* BaMg3Ga2 in Immm: r²SCAN small-sphere absorption in water over the 400–700 nm range 11 μm²/μm³, small-sphere absorption in water over the 700–1350 nm range 3.8 μm²/μm³
* La4CNF2 in P2/m: r²SCAN small-sphere absorption in water over the 400–700 nm range 26 μm²/μm³, small-sphere absorption in water over the 700–1350 nm range 16 μm²/μm³
* Mg3Ag4Al2 in C2/m: r²SCAN small-sphere absorption in water over the 400–700 nm range 9.6 μm²/μm³, small-sphere absorption in water over the 700–1350 nm range 3.3 μm²/μm³
* Ca2GaGe in Amm2: r²SCAN small-sphere absorption in water over the 400–700 nm range 14 μm²/μm³, small-sphere absorption in water over the 700–1350 nm range 5.5 μm²/μm³